{"compound": "α-cristobalite SiO2(101) with 4.9 single silanols per nm²", "system": "C atom (in a molecule with no bond to the surface; bonded to H, O and 2 C) of intact adsorbed iPrOH, coverage 0.61 per nm²", "method": "PBEsol ΔSCF on r²SCAN+rVV10 geometries", "remark": "not checked against measurements", "core-level C 1s binding-energy shift (relative to C bonded to H, O and 2 C in gaseous iPrOH) [eV]": 0.23}